Calculations on WNi3In2 (space group P4/mmm) (on the lattice of WNi3Mg2) with r2SCAN meta-GGA yield a mean nearest-neighbour distance of 2.618 Å and a mean In-site bond distance (CN = 12) of 2.687 Å.
With DFT (PBEsol), we obtain for Sr2SbH (space group P4/nmm) (at the lattice parameters of Ca2SbH) a mean nearest-neighbour distance of 2.533 Å and an average distance from the Sr site to the atoms in its nearest-neighbour shell of 2.372 Å.
With r2SCAN meta-GGA, we obtain for Nb2TiMo (space group Cmm2) (on the lattice of Nb2WMo) a mean nearest-neighbour distance of 2.719 Å and a mean Ti-site bond distance (CN = 14) of 2.962 Å.
With r2SCAN meta-GGA, we obtain for ordered InAl0.5Ga0.5BAs3 (space group P1) (at the lattice parameters of In2AlGaB2P6) a mean nearest-neighbour distance of 2.167 Å and an average distance from the As site to the atoms in its nearest-neighbour shell of 2.194 Å.
With HSE06 hybrid DFT, we obtain for MgHgZn2Te4 (space group P-4m2) (on the lattice of CdHgZn2Te4) a mean nearest-neighbour distance of 2.721 Å and a mean Mg-site bond distance (CN = 4) of 2.796 Å.
With r2SCAN meta-GGA, we obtain for MnRu2Bi (space group Fm-3m) (at the lattice parameters of MnRu2Sb) a mean nearest-neighbour distance of 2.687 Å and a mean Bi-site bond distance (CN = 8) of 2.687 Å.
Calculations on Cr3Si-type Nb3Si (ε = +1% along [110], all other strain components zero) with r2SCAN meta-GGA yield a mean nearest-neighbour distance of 2.628 Å, a minimum distance from Si to its nearest neighbors of 2.855 Å and a longest Si–neighbour distance in the first coordination sphere of 2.868 Å.
Calculations on CuAlGaS3Br (space group Cm) ([001], [010] shear strain component = +3%) with r2SCAN meta-GGA yield a mean nearest-neighbour distance of 2.263 Å, a minimum distance from Al to its nearest neighbors of 2.255 Å and a longest Al–neighbour distance in the first coordination sphere of 2.300 Å.
Calculations on indium orthovanadate-III ([010], [001] shear strain component = +1.5%) with HSE06 hybrid DFT yield a mean nearest-neighbour distance of 1.766 Å, a minimum distance from O to its nearest neighbors of 1.642 Å and a longest O–neighbour distance in the first coordination sphere of 1.766 Å.
Calculations on MnFeCoSn (space group Pmmm) (at the lattice parameters of MnCoRuSn) with DFT (PBEsol) yield a mean nearest-neighbour distance of 2.612 Å and a mean Fe-site bond distance (CN = 14) of 2.798 Å.
Calculations on PtO2F (space group C2221) with r2SCAN meta-GGA yield a mean nearest-neighbour distance of 1.662 Å and a mean Pt-site bond distance (CN = 4) of 1.984 Å.
Calculations on Na2CdCl4 (space group Cmmm) (at the lattice parameters of Na2MgCl4) with r2SCAN meta-GGA yield a mean nearest-neighbour distance of 2.672 Å and a mean Cd-site bond distance (CN = 6) of 2.638 Å.